Computed values

Formula & Symmetry & Case & Method & Surface energy [J/m^2] \\
\hline
Zr3Ag5 & P4/mmm & (110) surface, 9.4 Å film & DFT-PBEsol & 1.4 \\